Calculated properties

We ran rev-vdW-DF2 on the dissociation of adsorbed Ti(C2H5)Br3 into adsorbed TiBr3 and C2H5 on the Al-terminated Al3Ti(110) surface and found that its Ti-C distance in the transition state (breaking bond) is 3.78 Å, its magnitude of the transition state's imaginary frequency (rigid slab) is 61 cm-1, its net Bader charge on the adsorbate in the transition state is -1.74 e and its zero-point correction to the forward barrier is -0.05 eV.
We ran rev-vdW-DF2 on the reaction Ti(cyclo[CCHCHCHCH])* → Ti* + cyclo[CCHCHCHCH]* on Si-terminated C54-TiSi2(111) and found that its Ti-C distance in the transition state (breaking bond) is 3.35 Å, its magnitude of the transition state's imaginary frequency (rigid slab) is 29 cm-1, its net Bader charge on the adsorbate in the transition state is -0.03 e and its zero-point correction to the forward barrier is -0.07 eV.
We ran rev-vdW-DF2 on the reaction Ti(N(CH3)2)2(CH3)Cl* + H* → Ti(N(CH3)2)2Cl* + CH4* on Al-terminated γ-TiAl(110) and found that its Ti-C distance in the transition state (breaking bond) is 2.28 Å, its C-H distance in the transition state (forming bond) is 1.53 Å, its magnitude of the transition state's imaginary frequency (rigid slab) is 1003 cm-1, its net Bader charge on the adsorbate in the transition state is -1.57 e and its zero-point correction to the forward barrier is -0.03 eV.